DFT results

Calculations on the (10-10) surface of beta-MoSi2 (space group P6222) (ending in half a plane of Si over Si, from the bulk band edges) with r²SCAN yield an ionization energy of 4.34 eV.
As measured, Te (P3121) has an ionisation energy of 4.9 eV (photoemission threshold). Calculations on a (10-10) slab of trigonal Te (space group P3_121, No. 152) (Te-terminated, with Te and Te beneath, from the bulk band edges) with r2SCAN+rVV10 yield an ionization energy of 4.72 eV.
With r²SCAN, we obtain for a (100) slab of Gd2GeO5 (space group P2_1/c, No. 14) (terminated by 2 O, with Gd beneath, from the bulk band edges) an ionization energy of 6.23 eV.
Calculations on a (001) slab of Ba2Sb3 (space group P2_1/c, No. 14) (terminated by a half layer of Ba, with a half layer of Ba and Sb beneath, from the bulk band edges) with HSE06 yield an ionization energy of 2.31 eV.
Calculations on a (041) slab of ZnInF3 (space group Cmcm, No. 63) (F-terminated, with In, Zn, F and F beneath, from the bulk band edges) with HSE06 yield an ionization energy of 5.25 eV.
Calculations on a (100) slab of C5A3 (Ca5Al6O14) (terminated by 2 O, with CaAl beneath, from the bulk band edges) with r²SCAN yield an ionization energy of 5.50 eV.
With r²SCAN, we obtain for a (100) slab of Ag4(SO4)Te (space group P2_13, No. 198) (terminated by 2 O, with Ag beneath, from the bulk band edges) an ionization energy of 6.39 eV.
With r2SCAN+U, we obtain for a (111) slab of AlVW2O8 (space group P2/c, No. 13) (terminated by 2 O, with 2 O and 2 O beneath, from the bulk band edges) an ionization energy of 5.43 eV.
With HSE06, we obtain for a (001) slab of FeRuO4 (space group P2_1/c, No. 14) (terminated by 2 O, with FeRu beneath, from the bulk band edges) an ionization energy of 7.17 eV.
Calculations on a (201) slab of TlEuMo2O8 (space group P4/nnc, No. 126) (terminated by O (out of Mo2O2), with O, a half layer of Mo2O2, O, O, TlEu, O, O, O, Mo2O (out of Mo2O2) and O beneath, from the bulk band edges) with r²SCAN yield an ionization energy of 7.76 eV.
Calculations on a (10-10) slab of Cd(OH)Cl (space group P6_3mc, No. 186) (terminated by a half layer of O2H2, with CdCl beneath, from the bulk band edges) with HSE06 yield an ionization energy of 8.41 eV.
With HSE06, we obtain for a (001) slab of BiTe2 (space group C2/m, No. 12) (Te-terminated, with Bi beneath, from the bulk band edges) an ionization energy of 4.77 eV.
With HSE06, we obtain for the (010) surface of Pb2HgCrO6 (space group P-1) (ending in O over O and CrO, from the bulk band edges) an ionization energy of 6.83 eV.
With r²SCAN, we obtain for the (10-1) surface of La2Ti2O7 (space group P21) (ending in O over O, from the bulk band edges) an ionization energy of 6.10 eV.
Calculations on the (10-11) surface of NaErSe2 (space group R-3m) (ending in half a plane of Na over Se, from the bulk band edges) with HSE06 (remark: 4f levels left out) yield an ionization energy of 5.47 eV.
Calculations on the (101) surface of MnAlSi (space group I4mm) (ending in Al over Mn, from the bulk band edges) with r²SCAN yield an ionization energy of 4.48 eV.
Calculations on the (10-1) surface of Sr3Si4P6 (space group P21/m) (ending in SrSi over 2 P, from the bulk band edges) with r²SCAN yield an ionization energy of 3.02 eV.
With r²SCAN, we obtain for a (11-23) slab of huntite-type YSc3(BO3)4 (O-terminated, with 2 O and B beneath, from the bulk band edges) an ionization energy of 7.06 eV.
Calculations on a (101) slab of Sr2CuO2(CO3) (space group I4/m, No. 87) (O-terminated, with 2 Sr, O and O3C beneath, from the bulk band edges) with HSE06 yield an ionization energy of 4.57 eV.
With HSE06, we obtain for a (101) slab of Rb5GeP3 (space group Pnma, No. 62) (RbP-terminated, with 2 Rb beneath, from the bulk band edges) an ionization energy of 2.89 eV.
With HSE06, we obtain for the (001) surface of Y2ZnO4 (space group C2/m) (ending in O over Y, from the bulk band edges) an ionization energy of 6.99 eV.
Calculations on the (100) surface of MgMnSe2 (space group P-4m2) (ending in MnSe over MgSe, from the bulk band edges) with HSE06 yield an ionization energy of 6.78 eV.
With HSE06, we obtain for the (120) surface of Zn2InTaN4 (space group Pmn21) (ending in ZnN over In, N and ZnN, from the bulk band edges) an ionization energy of 6.00 eV.
With HSE06, we obtain for a (001) slab of CaTiF5 (space group C2/c, No. 15) (terminated by a half layer of CaF, with F beneath, from the bulk band edges) an ionization energy of 6.61 eV.
Calculations on a (001) slab of LuAlO3 perovskite (terminated by 2 O, with O beneath, from the bulk band edges) with r²SCAN yield an ionization energy of 6.87 eV.
With HSE06, we obtain for a (110) slab of Sr2CaBN3 (space group P4/mmm, No. 123) (Sr2CaBN3-terminated, with Sr2CaBN3 beneath, from the bulk band edges) an ionization energy of 2.64 eV.
With HSE06, we obtain for a (11-20) slab of CdZnSeS (space group P3m1, No. 156) (CdZnSeS-terminated, with CdZnSeS beneath, from the bulk band edges) an ionization energy of 6.41 eV.
With r2SCAN+rVV10, we obtain for a (001) slab of VOF3 (space group P2_1/c, No. 14) (F-terminated, with F beneath, from the bulk band edges) an ionization energy of 10.34 eV.
With r2SCAN+rVV10, we obtain for the (10-110) surface of TlNdTe2 (space group R-3m) (ending in Te over TlNd, from the bulk band edges) (remark: 4f levels left out) an ionization energy of 4.27 eV.
With HSE06, we obtain for the (01-120) surface of CdGa4Sb4S (space group R3m) (ending in CdS over Ga4Sb4, from the bulk band edges) an ionization energy of 4.79 eV.
Calculations on a (001) slab of Dy4B4O11F2 (space group C2/c, No. 15) (B-terminated, with O and O beneath, from the bulk band edges) with r²SCAN (remark: 4f levels left out) yield an ionization energy of 7.15 eV.
With HSE06, we obtain for a (010) slab of ordered BaSe0.8S0.2 (space group Immm, No. 71) (Ba5Se4S-terminated, with Ba5Se4S beneath, from the bulk band edges) an ionization energy of 4.89 eV.